Simulation summary

| compound | symmetry | case | functional | remark | result |
|---|---|---|---|---|---|
| wurtzite GaN | - | pair made of Ca substituting for Ga and Be substituting for Ga, charge -1, spin 1/2, about C1 symmetry, nucleus: N with 1 Be at 1.79 Å and 3 Ga at 1.94 to 1.95 Å, 2.65 Å from the atom with the most spin | hybrid DFT (HSE06) | - | isotropic ¹⁴N hyperfine coupling a 15.5 MHz; axial ¹⁴N hyperfine coupling b (A∥ = a + 2b) 4.79 MHz; quadrupole coupling eQVzz/h of ¹⁴N -0.79 MHz; field-gradient asymmetry η 0.50; net spin on the atom (in its Voronoi cell) 0.090 electrons; net s spin on the atom (in its PAW sphere) 0.006 electrons |
| second transition state in the aqueous cleavage of the Si-O bond of Si(OH)3-OTi(OH)3 (a cluster model of a silicate of Ti) by acid hydrolysis with H3O⁺ | - | 3 further explicit waters, etchant at 1 mol/L, associative path; at this point: Si-O breaks | ωB97M-V/SMD//B3LYP-D4 | - | Si-O Wiberg bond order (bond to the leaving group) 0.23; intrinsic atomic orbital charge on the central Si 1.91 e; intrinsic atomic orbital charge on the leaving O -0.64 e |
| bare α-Al2O3(0001) | - | ordered monolayer of the phosphonic acid C6H2F5O3P (R-PO(OH)2 → RPO3H* + H*, R = pentafluorophenyl, H* on a surface anion), 2.56 molecules per nm², 1 per cell | rev-vdW-DF2 | this kind of calculation missed its lab check; protons moved, so the layer isn't quite the equation's product; includes a rearrangement of the surface | monolayer thickness (from the uncoated surface's top atom to the molecules', not counting H) 8.7 Å |
| (101)-oriented alpha-cristobalite SiO2 with 4.9 Q3 Si-OH surface sites per nm² | - | band of the O-H stretch of hydrogen-bonded OH bonded to Si (one mode per cell) at the reacting site after the step Hf-O-H* + TiCl4 → Hf-O-TiCl3* + HCl (earlier: HfCl4 binds at O-H and loses Cl as HCl, then H2O replaces the grafted group's Cl with OH, releasing HCl (three times)), simulation cell of 1.6 nm² | DFT-PBEsol | such values missed their lab check in r2SCAN+rVV10; the product may have lower forms | harmonic wavenumber 3296 cm-1 |
| aqueous conversion of [In(C10H13N2O8)(H2O)] (capped trigonal prismatic, singlet, ligand bound by 2 amine N and 4 carboxyl O, protonated at carboxyl O) to [In(C10H13N2O8)(H2O)2] (capped octahedral, singlet, ligand bound by 2 amine N and 3 carboxyl O, protonated at carboxyl O) | - | balanced by liquid water; ligand, in any protonation state: ethylenediaminetetraacetate | r²SCAN-D4/SMD//B3LYP-D4 with no outer waters | not checked against measurements | standard Gibbs energy change at 25 °C 14.7 kJ/mol |
| MgO(100) with each replaced O exchanged for 2 Cl, 2.8 per nm², starting from the bare surface | - | recoil ejection of Mg from the surface, out-of-plane outward kick to Mg, recoil energy 11.14 eV, surface bonds 1 Mg-O and 3 Mg-Cl, 0.40 Å below the highest atom, 1.41 nm² cell, T 0 K, one MD run | r²SCAN molecular dynamics | - | greatest force pulling the Mg back 4.21 eV/Å; rise of the Mg at the greatest force 2.06 Å; angle of its flight from the normal (as the Mg comes clear) 12 degrees; kinetic energy of its lateral motion (as the Mg comes clear) 0.04 eV; kinetic energy of the slab (as the Mg comes clear) 0.88 eV; largest displacement in the slab (as the Mg comes clear) 0.99 Å |
| OH/H-terminated AlN(10-10) (one OH on each surface Al, one H on each surface N) | - | band of the bend of NH bonded to three Al (the higher in wavenumber of 2 such; one mode per cell) at the reacting site before the step O-H* + HfCl4 → O-HfCl3* + HCl, simulation cell of 0.9 nm² | DFT-PBEsol | - | harmonic wavenumber 978 cm-1 |
| gaseous La(NH2)(NEtMe)2⁺ | - | doublet, cation of: amidobis(ethylmethylamido)lanthanum | ωB97X-D3(BJ) | - | zero-point energy 6.599 eV |
| CH3CH(CH3)OH* → CH3C(CH3)OH* + H* on Mo(110) precovered with 4.5 N(CH3)2/nm² | - | A = 1.12 nm² | r²SCAN+rVV10//rev-vdW-DF2 | the same calculation in rev-vdW-DF2 missed its lab check on clean surfaces' barriers; the layer rearranges into a higher form than its reference, and a lower one may exist | activation barrier from the adsorbed reactant 1.72 eV; energy of the transition state relative to the gas-phase reactant 1.35 eV |
| zinc-blende GaP | No. 216 | P-on-Ga antisite defect, charge +1, Td symmetry, atom: the defect's P, with 4 P as neighbours | DFT (r2SCAN) | the cell may be too small | on-site force constant (stiffest axis, with all other atoms held) 9.36 eV/Å²; on-site force constant (middle axis, with all other atoms held) 9.28 eV/Å²; on-site force constant (softest axis, with all other atoms held) 9.14 eV/Å² |
| reaction Hf(N(CH3)2)4(NH)* + H* → Hf(N(CH3)2)3(NH)* + HN(CH3)2* on Hf/N-terminated HfN(100) | - | - | r²SCAN+rVV10//rev-vdW-DF2 | the same calculation in rev-vdW-DF2 missed its lab check; a much lower path may exist | activation barrier from the separately adsorbed reactants 2.23 eV |
| Si dangling bond back-bonded to two Si atoms and one O atom near the interface of a Si(001)/SiO2/Al-doped HfO2 stack | - | 0.4 Å into the Si from interface 4, the lower (001) face of Si against SiO2, total charge 0, reaction: Si• + H2 → Si-H + H | DFT (r2SCAN) | one path at one site in one model; the released atom ends up bonded, not free; an end point may not be fully relaxed; the path dips below its start; the reactants have a lower arrangement; the same calculation in HSE06 missed its lab check | energy of the initial state relative to the neutral dangling bond alone and H2 in the gas 0.18 eV |